- Th6N5 in C2/m: Meep, on r2SCAN dense-line contrast of the mask 96.8 %, mask-induced best-focus difference between two pitches 6.0 nm